First-principles data

Compound & System & Theory & Remark & ¹⁷O NMR quadrupolar coupling parameter C_Q [MHz] \\
\hline
a-InGaZnO$_{4}$ (low density, 5.24 g/cc) & O atom (bonded to 2 Ga and 1 Zn; 3.58 Å from the defect) at interstitial H (charge -1; as a hydroxyl; nearest metals Zn at 2.7 Å, In at 2.7 Å, Ga at 3.0 Å, Ga at 3.1 Å and In at 3.2 Å) & HSE06 on r2SCAN geometries & such values missed their lab check; a learned potential made the glass; metals trap two of the electrons, and in HSE06 such forms are almost never as stable as charge +1; includes a lasting rearrangement of the glass & 4.77 \\